Formula & Space group & Theory & Computed bandgap [eV] \\
\hline
Cu$_{72}$OsSi$_{23}$ & P-6m2, hexagonal & DFT-r2SCAN & 0.00 \\